Crystal, Symmetry, Case, Theory, Remark, Result
(101) RhNi2S4 surface, No. 74, "outermost layer Ni, subsurface 3 S", r2SCAN meta-GGA, -, electron work function 6.0 eV
(011) ScVO8Se2 surface, No. 14, "outermost layer a half layer of O, subsurface Se, O, O, a half layer of O and ScO", r2SCAN meta-GGA, -, directionally averaged tensile surface stress 0.7 N/m
Ge2SiO6, No. 15, aluminum atom occupying a silicon lattice site, DD-RSH-CAM, further charges may be stable, acceptor level (0/1-) above Ev 3.52 eV; acceptor level (0/1-) below Ec 5.51 eV
Ti3GeO8, C222, "Cl on O's site, site 8l at 0.25 0.46 0.75", r2SCAN with HSE06 band edges, further charges may be stable, FWHM at 300 K of the luminescence from hole capture by a centre of charge 0 0.58 eV
TiMg4N4, No. 2, "interstitial hydrogen, under the most favorable growth conditions for the defect", r2SCAN with HSE06 band edges, -, formation energy with the Fermi level at midgap 0.27 eV
(111) SnLu3C surface, No. 221, "outermost layer a half layer of C, subsurface Lu3Sn", r2SCAN meta-GGA, -, surface energy γ 1.7 J/m^2
(0001) Ni4Co surface, No. 166, "outermost layer Ni, subsurface Ni and Co", r2SCAN meta-GGA, -, outward relaxation of surface Ni atoms relative to the slab center -0.02 Å
(001) Cu4Y4K2Se9 surface, No. 12, "outermost layer Se, subsurface KCu, from the bulk band edges", HSE06 hybrid DFT, -, electron affinity 3.2 eV